| Compound | Symmetry | Theory | Result |
|---|---|---|---|
| GdAg2Zn3 intermetallic | P6/mmm, #191 | DFT (r2SCAN) | imaginary part of the interband dielectric function at 0.5 eV 104; imaginary part of the interband dielectric function at 0.75 eV 52; imaginary part of the interband dielectric function at 1 eV 26; imaginary part of the interband dielectric function at 1.25 eV 18; imaginary part of the interband dielectric function at 1.5 eV 19; imaginary part of the interband dielectric function at 2 eV 11 |
| ordered SrMg0.5Zn1.5Cu2 | P-4m2, #115 | DFT (r2SCAN) | imaginary part of the interband dielectric function at 3 eV 4.4; imaginary part of the interband dielectric function at 5 eV 2.9 |
| La2NiPd3Al2 intermetallic | P3m1, #156 | DFT (r2SCAN) | imaginary part of the interband dielectric function at 0.5 eV 82; imaginary part of the interband dielectric function at 0.75 eV 42; imaginary part of the interband dielectric function at 1 eV 25; imaginary part of the interband dielectric function at 1.25 eV 14; imaginary part of the interband dielectric function at 1.5 eV 12; imaginary part of the interband dielectric function at 2 eV 13 |
| Mo2IrB2 | Pnnm | DFT (r2SCAN) | imaginary part of the interband dielectric function at 0.5 eV 139; imaginary part of the interband dielectric function at 0.75 eV 78; imaginary part of the interband dielectric function at 1 eV 60; imaginary part of the interband dielectric function at 1.25 eV 50; imaginary part of the interband dielectric function at 1.5 eV 43; imaginary part of the interband dielectric function at 2 eV 30 |
| TaVMo6 intermetallic | P4/mmm, #123 | DFT (r2SCAN) | imaginary part of the interband dielectric function at 0.5 eV 51; imaginary part of the interband dielectric function at 0.75 eV 30; imaginary part of the interband dielectric function at 1 eV 38; imaginary part of the interband dielectric function at 1.25 eV 37; imaginary part of the interband dielectric function at 1.5 eV 34; imaginary part of the interband dielectric function at 2 eV 28 |
| Ni9Sn2Sb (nickel tin antimonide) | P4/mmm, #123 | DFT (r2SCAN) | imaginary part of the interband dielectric function at 0.5 eV 24; imaginary part of the interband dielectric function at 0.75 eV 47; imaginary part of the interband dielectric function at 1 eV 82; imaginary part of the interband dielectric function at 1.25 eV 61; imaginary part of the interband dielectric function at 1.5 eV 43; imaginary part of the interband dielectric function at 2 eV 18 |
| CaLaPd4Ge2 | P-6m2 | DFT (r2SCAN) | imaginary part of the interband dielectric function at 0.5 eV 31; imaginary part of the interband dielectric function at 0.75 eV 25; imaginary part of the interband dielectric function at 1 eV 20; imaginary part of the interband dielectric function at 1.25 eV 10; imaginary part of the interband dielectric function at 1.5 eV 7.4; imaginary part of the interband dielectric function at 2 eV 6.1 |
| La3Rh2Ir intermetallic | C2/m, #12 | DFT (r2SCAN) | imaginary part of the interband dielectric function at 0.5 eV 38; imaginary part of the interband dielectric function at 0.75 eV 28; imaginary part of the interband dielectric function at 1 eV 19; imaginary part of the interband dielectric function at 1.25 eV 19; imaginary part of the interband dielectric function at 1.5 eV 19; imaginary part of the interband dielectric function at 2 eV 14 |
| ScIn2Sn intermetallic | P4/mmm, #123 | DFT (r2SCAN) | imaginary part of the interband dielectric function at 0.5 eV 98; imaginary part of the interband dielectric function at 0.75 eV 65; imaginary part of the interband dielectric function at 1 eV 47; imaginary part of the interband dielectric function at 1.25 eV 34; imaginary part of the interband dielectric function at 1.5 eV 31; imaginary part of the interband dielectric function at 2 eV 26 |
| HfRhPdAu intermetallic | Pmmm, #47 | DFT (r2SCAN) | imaginary part of the interband dielectric function at 3 eV 32; imaginary part of the interband dielectric function at 5 eV 9.0 |
| Y3RhIn3Sn2 intermetallic | P-62m, #189 | DFT (r2SCAN) | imaginary part of the interband dielectric function at 0.5 eV 15; imaginary part of the interband dielectric function at 0.75 eV 8.6; imaginary part of the interband dielectric function at 1 eV 15; imaginary part of the interband dielectric function at 1.25 eV 18; imaginary part of the interband dielectric function at 1.5 eV 29; imaginary part of the interband dielectric function at 2 eV 19 |
| Ti2Rh9Sn intermetallic | P4/mmm, #123 | DFT (r2SCAN) | imaginary part of the interband dielectric function at 0.5 eV 71; imaginary part of the interband dielectric function at 0.75 eV 62; imaginary part of the interband dielectric function at 1 eV 66; imaginary part of the interband dielectric function at 1.25 eV 54; imaginary part of the interband dielectric function at 1.5 eV 44; imaginary part of the interband dielectric function at 2 eV 36 |
| Ca2Pd2Zn intermetallic | C2/c, #15 | DFT (r2SCAN) | imaginary part of the interband dielectric function at 0.5 eV 65; imaginary part of the interband dielectric function at 0.75 eV 38; imaginary part of the interband dielectric function at 1 eV 27; imaginary part of the interband dielectric function at 1.25 eV 20; imaginary part of the interband dielectric function at 1.5 eV 16; imaginary part of the interband dielectric function at 2 eV 12 |
| TaMo2 intermetallic | P-3m1, #164 | DFT (r2SCAN) | imaginary part of the interband dielectric function at 0.5 eV 32; imaginary part of the interband dielectric function at 0.75 eV 34; imaginary part of the interband dielectric function at 1 eV 33; imaginary part of the interband dielectric function at 1.25 eV 36; imaginary part of the interband dielectric function at 1.5 eV 34; imaginary part of the interband dielectric function at 2 eV 22 |
| La2Rh3InGe4 (lanthanum rhodium indium germanide) | P-4m2, #115 | DFT (r2SCAN) | imaginary part of the interband dielectric function at 0.5 eV 55; imaginary part of the interband dielectric function at 0.75 eV 38; imaginary part of the interband dielectric function at 1 eV 27; imaginary part of the interband dielectric function at 1.25 eV 23; imaginary part of the interband dielectric function at 1.5 eV 17; imaginary part of the interband dielectric function at 2 eV 12 |
| Ba6Au3N2 (barium gold nitride) | I4/mmm, #139 | DFT (r2SCAN) | imaginary part of the interband dielectric function at 0.5 eV 40; imaginary part of the interband dielectric function at 0.75 eV 10; imaginary part of the interband dielectric function at 1 eV 10; imaginary part of the interband dielectric function at 1.25 eV 13; imaginary part of the interband dielectric function at 1.5 eV 8.5; imaginary part of the interband dielectric function at 2 eV 5.0 |
| Ni3AuAl2 intermetallic | P4/mmm, #123 | DFT (r2SCAN) | imaginary part of the interband dielectric function at 0.5 eV 40; imaginary part of the interband dielectric function at 0.75 eV 33; imaginary part of the interband dielectric function at 1 eV 39; imaginary part of the interband dielectric function at 1.25 eV 25; imaginary part of the interband dielectric function at 1.5 eV 18; imaginary part of the interband dielectric function at 2 eV 13 |
| Mo10Si5P | I422, #97 | DFT (r2SCAN) | imaginary part of the interband dielectric function at 3 eV 20; imaginary part of the interband dielectric function at 5 eV 12 |
| ScCuZn11 intermetallic | C2/m, #12 | DFT (r2SCAN) | imaginary part of the interband dielectric function at 3 eV 23; imaginary part of the interband dielectric function at 5 eV 4.6 |
| LiYbS2 (lithium ytterbium sulfide) | R-3m, #166 | DFT (r2SCAN) | imaginary part of the interband dielectric function at 3 eV 0.44; imaginary part of the interband dielectric function at 5 eV 4.0 |
| EuCo2Al9 | P6/mmm | DFT (r2SCAN) | imaginary part of the interband dielectric function at 0.5 eV 12; imaginary part of the interband dielectric function at 0.75 eV 18; imaginary part of the interband dielectric function at 1 eV 24; imaginary part of the interband dielectric function at 1.25 eV 24; imaginary part of the interband dielectric function at 1.5 eV 27; imaginary part of the interband dielectric function at 2 eV 32 |
| ordered Ta0.75Nb0.25C | Cmmm, #65 | DFT (r2SCAN) | imaginary part of the interband dielectric function at 0.5 eV 36; imaginary part of the interband dielectric function at 0.75 eV 19; imaginary part of the interband dielectric function at 1 eV 14; imaginary part of the interband dielectric function at 1.25 eV 11; imaginary part of the interband dielectric function at 1.5 eV 9.8; imaginary part of the interband dielectric function at 2 eV 8.3 |
| LaMgRh intermetallic | Pnma, #62 | DFT (r2SCAN) | imaginary part of the interband dielectric function at 0.5 eV 72; imaginary part of the interband dielectric function at 0.75 eV 43; imaginary part of the interband dielectric function at 1 eV 34; imaginary part of the interband dielectric function at 1.25 eV 27; imaginary part of the interband dielectric function at 1.5 eV 20; imaginary part of the interband dielectric function at 2 eV 22 |
| Mg4Pd2Sn3 | C2/m | DFT (r2SCAN) | imaginary part of the interband dielectric function at 3 eV 14; imaginary part of the interband dielectric function at 5 eV 5.1 |